cubic CoTi (Pm3̄m)
functional: PBE
calculated band-gap energy: 0.0 eV
measured: band gap 0 eV (a metal, no gap)

rhombohedral HgSnS₂ (R3̄m)
functional: LDA
remark: without LO-TO splitting
ω_max(Γ): 215 cm⁻¹

YZnSn (Ima2)
functional: SevenNet-0 (machine-learned potential)
remark: doubtful: it relaxed to a cell whose proportions differ from the given one's by over 8%
bulk modulus B0: 60 GPa

tetragonal NbHfO₄ (P4̄m2), ε_biax = +2% in the (001) plane
functional: PET-MAD-S 1.6 (machine-learned potential)
strain energy Es: 15.46 meV per atom
avg. in-plane stress (+ = tension): 11.30 GPa

Mn3PtTe4 (C2/m), spins ferromagnetic
functional: PBEsol
formation energy from the elements: -0.1 eV per atom

orthorhombic CrNdSe₃ (Pnma)
functional: PBE
lattice parameter a: 8.041 Å
b: 3.949 Å
c-axis lattice parameter: 13.85 Å

orthorhombic Mo₃WC₄ (Pmm2), ε_biax = +2.4% in the (001) plane
functional: r2SCAN
largest C–ligand distance in the first coordination shell: 2.242 Å
strain perpendicular to the (001) plane: -1.382 %

gamma-InSe (R3m)
functional: PW91
calculated Eg^dir: 0.354 eV
measured: smallest direct gap 1.35 eV (rhombohedral)

GeSe, 2D sheet, under an in-plane biaxial strain of -2%
functional: LDA
remark: without LO-TO splitting
ω_max(Γ): 230 cm⁻¹

tetragonal CrNbN₂ (P4/mmm), +3% axial strain along [100] at fixed cross-section
functional: r2SCAN
calculated band-gap energy: 0.0 eV

orthorhombic Mn₂BaSrO₅ (Pmmm)
functional: MACE-MPA-0 (machine-learned potential)
remark: without LO-TO splitting
ω_max(Γ): 486 cm⁻¹

orthorhombic Al₃Co₂La (Cmcm)
functional: PBE
lattice parameter a: 10.12 Å
b: 7.692 Å
c-axis lattice parameter: 5.236 Å